{"formula": "T-phase (P42/nmc) Hf₀.₅Zr₀.₅O₂ (110) film with 6 layers of metal ions and vacuum on both sides", "case": "layered order with alternate Hf and Zr planes, 3.6 × 3.6 × 5.2 Å reference cell for indices, -3% biaxial lattice strain, no surface passivation", "xc": "r²SCAN+rVV10", "remark": "not checked against measurements; it may have no barrier to the lower form; only metastable; the k-mesh can miss a band edge", "electron affinity (from the bulk band edge, mean of both faces) [eV]": 3.75}
{"formula": "unsupported (111) nanosheet comprising 8 cationic layers of orthorhombic Pca21-HfO₂", "case": "polar axis ∥ c, uncapped, with in-plane lattice relaxation, areas quoted as cut", "xc": "one-shot HSE06 on r²SCAN+rVV10 orbitals and geometries", "remark": "not checked against measurements; the k-mesh can miss a band edge", "electron affinity (from the bulk band edge, polarization's positive face) [eV]": -0.01, "electron affinity (from the bulk band edge, polarization's negative face) [eV]": 3.82}
{"formula": "T-phase (P42/nmc) ZrO₂ (110) film with 6 layers of metal ions and vacuum on both sides", "case": "Miller indices referred to a 3.6 × 3.6 × 5.2 Å cell, NH substituted for O, 1 per 26 Å² surface cell on each side", "xc": "HSE06 on r²SCAN+rVV10 geometries", "remark": "not checked against measurements; it may have no barrier to the lower form; sensitive to the arrangement of H; only metastable; the k-mesh can miss a band edge", "electron affinity (from the bulk band edge, mean of both faces) [eV]": 2.17}